DFT results

## TlAlPAs(11-20) (P3m1, trigonal), 8.2 Å film
optB88-vdW results
computed minimum direct energy gap: 1.182 eV

## sodium lanthanum oxide (NaLaO2) (I4_1/amd, tetragonal), (110) surface plane, 10.2 Å film
HSEsol results
computed minimum direct energy gap: 3.116 eV

## InGa2AlP4(010) (Cm, monoclinic), 5.9 Å film
HSE06@PBE results
computed minimum direct energy gap: 1.902 eV

## ordered In0.5Ga0.5As(100) (Pmn2_1, orthorhombic), 8.3 Å film
HSEsol results
computed minimum direct energy gap: 1.677 eV
experiment: In0.5Ga0.5As (alloy, F-43m): band gap = 0.72 eV (polycrystal, 300 K, direct, n = 5e16 to 2.5e18 cm-3, photoconductivity)